Computed values

HSE06 run on LiSrRhF6 (P312, No. 149) finished: calculated Eg (direct) = 4.70 eV, calculated SOC-corrected band gap = 4.57 eV, calculated smallest direct gap including spin–orbit coupling (SOC) = 4.57 eV
r2SCAN run on Ca2PdSnO6 (P21/c), 119Sn Mössbauer spectrum finished: δIS (Sn, rel. to CaSnO3 or SnO2) = 0.20 mm/s, ΔEQ(Sn) = 0.18 mm/s, main component Vzz of the EFG tensor at Sn = -2.13 ×10²¹ V/m², Sn-site field-gradient asymmetry parameter = 0.31